Computed values

Q: What does DFT (r2SCAN) give for HgMg3S2Se2(11-20) surface (P3m1) (4.1-Å-thick slab)?
A: The ionization potential is 6.3 eV.